First-principles data

We ran r²SCAN ΔSCF on r²SCAN+rVV10 geometries on a surface Ta atom (bonded to 10 Ta, and to 2 C and 2 O of the adsorbate; level with the adsorbate-free surface's top heavy atom; one of 2 alike) beside the adsorbed product of the step W(CO)5* → W(CO)4* + CO* (earlier: W(CO)6 dissociates at its bond to CO) on bare (110)-oriented tantalum surface (coverage 0.81 per nm²) (remark: its lab check passed, but had no case like this; the product may have lower forms) and found that its Ta 4f7/2 binding energy (referenced to the Fermi level, calibrated to one measured line) is 22.37 eV, its tantalum 4f7/2 core-electron binding energy shift (ΔCEBE) from the same level in the substrate is 0.80 eV, its initial-state Ta 4f7/2 chemical shift referenced to the substrate signal is 0.75 eV and its ΔBE_final(Ta 4f7/2) vs. substrate peak is 0.05 eV.